Calculated properties

Q: What does SCAN give for AlNi7 [I4/mmm] (+1.5% biaxial strain in the (100) plane)?
A: The density of states within about 0.2 eV of the Fermi level is 0.877 states/eV per atom, the spin polarisation near the Fermi level is -55.88 % and the largest spin moment on one atom is 0.753 μB.

Q: What does TPSS give for PtPd5 [P4/mmm]?
A: The density of states within about 0.2 eV of the Fermi level is 2.093 states/eV per atom.

Task: estimate the r²SCAN-L result for SrAuSi [P63/mmc].
Answer: density of states within about 0.2 eV of the Fermi level 0.721 states/eV per atom

Q: What does HISS give for Ir3Hf2Sc [P4/mmm]?
A: The density of states within about 0.2 eV of the Fermi level is 0.337 states/eV per atom.

Q: What does HSE03+SOC give for CaLaAuCu [P3m1]?
A: The density of states within about 0.2 eV of the Fermi level is 0.760 states/eV per atom and the mean Fermi velocity is 3.258 10⁵ m/s.

Q: What does r2SCAN give for Nb3TaC2N2 [P-6m2]?
A: The density of states within about 0.2 eV of the Fermi level is 0.392 states/eV per atom.

Task: estimate the PBEsol result for D022 VAl3 [I4/mmm] (-0.8% uniaxial strain along [100]).
Answer: density of states within about 0.2 eV of the Fermi level 0.250 states/eV per atom, mean Fermi velocity 2.009 10⁵ m/s, energy relative to the unstrained cell 0.549 meV/atom and uniaxial stress, positive in tension -1.531 GPa

Task: estimate the HSE06 result for CuVTi2 [P42/mmc].
Answer: density of states within about 0.2 eV of the Fermi level 0.614 states/eV per atom